Calculated properties

Within PBEsol, Pt5Ba (P6/mmm) ((11-20)-plane biaxial strain: +1%) is found to have a computed electronic band gap of 0.00 eV.
Within r2SCAN, LuPdIn (P-62m) (+1% biaxial strain in the (0001) plane) is found to have an atomic volume of 21.0 Å^3/atom.
Ti2ZrHfS8 (Pm) was studied in GLLB-SC (remark: doubtful), where its harmonic mean of the directional hole effective masses equals 0.682 m_0.
Within PET-OMAD-S (machine-learned potential), Ta2CSi (Pmc21) (remark: doubtful: it relaxed to a cell whose proportions differ from the given one's by over 8%) is found to have a Hill-averaged shear modulus GH of 69.36 GPa, an E_Hill of 183.1 GPa, a ν_VRH of 0.320, a polycrystalline P-wave velocity of 4.752 km/s, a S-wave velocity of the polycrystalline material of 2.446 km/s and an elastic Debye temperature θD of 335.2 K.
Within PBE, NbWCN (P3m1) (+2.25% biaxial strain in the (0001) plane) is found to have a computed electronic band gap of 0.00 eV.
Within LAK, MnVSb2 (P-3m1) is found to have a magnetic moment of 1.26 μ_B/atom.
Within PBE, Sc2Mo4Al3C3 (Cmcm) (-0.8% biaxial strain in the (001) plane) is found to have an atomic volume of 14.1 Å^3/atom.
CrNi3Cs2F12 (R-3m) was studied in PBE+U, where its largest single-site spin moment (m_max) equals 2.850 Bohr magnetons.
TiHfN (Pmn21) ((010)-plane biaxial strain: +2.4%) was studied in PBE, where its mean density of states in a window of roughly ±0.2 eV centred on EF equals 0.477 states/eV per atom.
Ru2SrBaO6 (Fm-3m) was studied in rSCAN (remark: doubtful: it includes the strain energy of another functional's geometry), where its formation energy per atom equals -2.04 eV atom⁻¹.
Within PBE, Zn5Hg2CdSe8 (Pm) (remark: doubtful: it includes the strain energy of another functional's geometry) is found to have a formation energy per atom of -0.48 eV atom⁻¹.
Within PBE, SnAgNa (P63/mmc) is found to have a theoretical density of 6.019 g/cm³, a ⟨dNN⟩ of 2.986 Å, a lattice parameter a of 4.974 Å, a cell length c of 6.426 Å and an average nearest-neighbor distance at the 3-coordinate Ag site of 2.872 Å.